First-principles data

gallium selenide (0001) [P6_3/mmc] on top of InGaO3(0001) [P6_3/mmc] / r²SCAN+rVV10 / ideal work of separation (W_sep) 0.260 J/m² / minimum interfacial distance 3.20 Å / interface dipole -0.296 eV
trichromium silicide/germanium(001) / r²SCAN with HSE06 band edges / E_c − E_F at the interface 0.493 eV / E_F − E_v at the interface 0.159 eV
platinum(110) [Fm-3m] on top of TiP2S6(100) [Fdd2] / r²SCAN+rVV10 / minimum interfacial distance 2.18 Å / interface dipole 0.225 eV
titanium(0001)/fluorite-type barium fluoride (110) interface / r²SCAN+rVV10 / interface distance d_int 2.25 Å